Task: estimate the MPB, on r2SCAN with the gap of HSE06 result for TiThO4 (I41/a).
Answer: lower wavelength bound of a waveguide's anomalous-dispersion regime 573 nm

Q: What does MPB, on r2SCAN with the gap of HSE06 give for Ca3Sc2Ta2Mo3O20 (C2/c)?
A: The lower wavelength bound of a waveguide's anomalous-dispersion regime is 596 nm.

Q: What does MPB, on r2SCAN with the gap of HSE06 give for ordered Ga0.5Al1.5O3 (Ia-3)?
A: The lower wavelength bound of a waveguide's anomalous-dispersion regime is 524 nm.

Q: What does MPB, on r2SCAN with the gap of HSE06 give for WSe2 (P63/mmc) (remark: the shortest wavelength that was tried)?
A: The lower wavelength bound of a waveguide's anomalous-dispersion regime is 1136 nm.

Q: What does MPB, on r2SCAN with the gap of HSE06 give for Ca2BN2Cl (R-3m)?
A: The lower wavelength bound of a waveguide's anomalous-dispersion regime is 716 nm.

Task: estimate the MPB, on r2SCAN with the gap of HSE06 result for ZnAl2SiN4 (Pmn21).
Answer: lower wavelength bound of a waveguide's anomalous-dispersion regime 542 nm

Task: estimate the MPB, on r2SCAN+rVV10 with the gap of HSE06 result for Be7MgTe8 (C2).
Answer: lower wavelength bound of a waveguide's anomalous-dispersion regime 635 nm

Q: What does MPB, on r2SCAN+rVV10 with the gap of HSE06 give for ordered In0.2Al0.8As (P21)?
A: The lower wavelength bound of a waveguide's anomalous-dispersion regime is 698 nm.

Task: estimate the MPB, on r2SCAN with the gap of HSE06 result for Ti2YLiO6 (Pmc21).
Answer: lower wavelength bound of a waveguide's anomalous-dispersion regime 625 nm

Q: What does MPB, on r2SCAN+rVV10 with the gap of HSE06 give for CuAlGeSiN4 (Pc)?
A: The lower wavelength bound of a waveguide's anomalous-dispersion regime is 584 nm.

Task: estimate the MPB, on r2SCAN with the gap of HSE06 result for powellite (MoCaO4).
Answer: lower wavelength bound of a waveguide's anomalous-dispersion regime 626 nm

Q: What does MPB, on r2SCAN with the gap of HSE06 give for Ti2ZnMgO6 (R3)?
A: The lower wavelength bound of a waveguide's anomalous-dispersion regime is 619 nm.

Q: What does MPB, on r2SCAN with the gap of HSE06 give for Be7C2N2 (Fd-3m)?
A: The lower wavelength bound of a waveguide's anomalous-dispersion regime is 596 nm.

Task: estimate the MPB, on r2SCAN with the gap of HSE06 result for BaB4O7 (Pmn21).
Answer: lower wavelength bound of a waveguide's anomalous-dispersion regime 463 nm

Task: estimate the MPB, on r2SCAN with the gap of HSE06 result for Mg3TeO6 (Ia-3).
Answer: lower wavelength bound of a waveguide's anomalous-dispersion regime 667 nm

Task: estimate the MPB, on r2SCAN+rVV10 with the gap of HSE06 result for WZ AlAs.
Answer: lower wavelength bound of a waveguide's anomalous-dispersion regime 655 nm